{"compound": "Co2RhSiY2", "space_group": "C2/m", "method": "HSE06", "lowest zone-center optical phonon frequency (negative if imaginary) [cm^-1]": 104.1}
{"compound": "Hf2Ti3ZrN6", "space_group": "P-3m1", "method": "PBEsol", "lowest zone-center optical phonon frequency (negative if imaginary) [cm^-1]": 83.43, "phonon resistivity ρph perpendicular to c at T = 300 K [μΩ·cm]": 17.44, "e-ph resistivity at 300 K (I ∥ c) [μΩ·cm]": 19.28, "electron-phonon coupling strength λ": 0.692, "300 K electron mean free path [nm]": 4.300}
{"compound": "CdSiP2", "space_group": "I-42d", "system": "+1.5% uniaxial strain along [100]", "method": "N12", "lowest zone-center optical phonon frequency (negative if imaginary) [cm^-1]": 70.95}
{"compound": "B4NbV4", "space_group": "I4/m", "system": "on the lattice of V4NbC4", "method": "PET-OMat-S (machine-learned potential)", "lowest zone-center optical phonon frequency (negative if imaginary) [cm^-1]": 183.1}
{"compound": "CoPSe", "space_group": "P213", "system": "on the lattice of RhPSe", "method": "HSEsol+SOC", "lowest zone-center optical phonon frequency (negative if imaginary) [cm^-1]": 153.7}
{"compound": "Br3ClCs2Hg", "space_group": "Immm", "system": "+1% biaxial strain in the (100) plane", "method": "r2SCAN", "lowest zone-center optical phonon frequency (negative if imaginary) [cm^-1]": 30.34, "orientationally averaged electronic relative permittivity εr,∞": 3.338, "mean long-wavelength refractive index": 1.827}
{"compound": "Pd2PtSn", "space_group": "P4/mmm", "system": "-4.5% biaxial strain in the (001) plane", "method": "PBEsol", "lowest zone-center optical phonon frequency (negative if imaginary) [cm^-1]": 83.40}
{"compound": "Cu2GaInSe2Te2", "space_group": "C2", "method": "PBEsol", "lowest zone-center optical phonon frequency (negative if imaginary) [cm^-1]": 53.37}
{"compound": "Hf3N6V2Zr", "space_group": "P-6m2", "method": "PBEsol", "lowest zone-center optical phonon frequency (negative if imaginary) [cm^-1]": 61.03, "phonon resistivity ρph perpendicular to c at T = 300 K [μΩ·cm]": 80.01, "e-ph resistivity at 300 K (I ∥ c) [μΩ·cm]": 70.21, "electron-phonon coupling strength λ": 0.669, "300 K electron mean free path [nm]": 2.140}
{"compound": "SrIrZn", "space_group": "P-6m2", "method": "HSEsol", "lowest zone-center optical phonon frequency (negative if imaginary) [cm^-1]": 104.0}
{"compound": "B6Hf2Mg", "space_group": "P6/mmm", "method": "HSE06", "lowest zone-center optical phonon frequency (negative if imaginary) [cm^-1]": 173.2}
{"compound": "L12 AlPt3", "method": "WC", "lowest zone-center optical phonon frequency (negative if imaginary) [cm^-1]": 99.99}
{"compound": "CoSi", "space_group": "Pnma", "system": "-2.4% biaxial strain in the (001) plane", "method": "GFN1-xTB (tight binding)", "remark": "doubtful: it relaxed to a cell whose proportions differ from the given one's by over 8%", "lowest zone-center optical phonon frequency (negative if imaginary) [cm^-1]": 127.9}
{"compound": "C2NbV", "space_group": "P-6m2", "system": "on the lattice of TaNbC2", "method": "MACE-MPA-0 (machine-learned potential)", "lowest zone-center optical phonon frequency (negative if imaginary) [cm^-1]": 144.6}
{"compound": "BiInO2", "space_group": "P63/mmc", "system": "-2.4% biaxial strain in the (11-20) plane", "method": "r2SCAN", "lowest zone-center optical phonon frequency (negative if imaginary) [cm^-1]": 30.51}
{"compound": "As2Cu2EuSr", "space_group": "P-3m1", "method": "PBEsol", "lowest zone-center optical phonon frequency (negative if imaginary) [cm^-1]": 85.57}
{"compound": "MnO", "space_group": "P42/mmc", "method": "HSE06", "remark": "not the ground state; doubtful", "lowest zone-center optical phonon frequency (negative if imaginary) [cm^-1]": 80.54}
{"compound": "As3GaIn3Sb", "space_group": "Pmm2", "system": "on the lattice of In3GaP3Sb", "method": "HSE06", "lowest zone-center optical phonon frequency (negative if imaginary) [cm^-1]": 32.79}
{"compound": "AgI4Li2Na", "space_group": "I-42m", "method": "r2SCAN+D4", "lowest zone-center optical phonon frequency (negative if imaginary) [cm^-1]": 34.24, "orientationally averaged electronic relative permittivity εr,∞": 3.225, "mean long-wavelength refractive index": 1.796, "Δn (ne − no)": 0.026}
{"compound": "NiRuY2Zn", "space_group": "Imm2", "method": "r2SCAN", "lowest zone-center optical phonon frequency (negative if imaginary) [cm^-1]": 89.56}
{"compound": "AgGaCl3Br", "space_group": "P1", "system": "-2% uniaxial strain along [100]", "method": "PBEsol", "lowest zone-center optical phonon frequency (negative if imaginary) [cm^-1]": 25.73}
{"compound": "Be3CdS7Zn3", "space_group": "R3m", "method": "r2SCAN", "lowest zone-center optical phonon frequency (negative if imaginary) [cm^-1]": 35.00, "lattice thermal conductivity at 300 K, averaged over x, y and z [W/(m K)]": 11.52, "κph(300 K) perpendicular to the c axis [W/(m K)]": 14.03, "c-axis phonon thermal conductivity κph at T = 300 K [W/(m K)]": 6.499, "κl,avg (300 K, no isotope scattering) [W/(m K)]": 12.16}
{"compound": "GeSi2Sn2", "space_group": "R-3m", "system": "-0.8% biaxial strain in the (0001) plane", "method": "r2SCAN", "lowest zone-center optical phonon frequency (negative if imaginary) [cm^-1]": 33.64}
{"compound": "rock-salt CaO", "space_group": "Fm-3m", "system": "+3% uniaxial strain along [110], other dimensions held", "method": "PET-OMat-S+D3(BJ) (machine-learned potential)", "lowest zone-center optical phonon frequency (negative if imaginary) [cm^-1]": 241.9}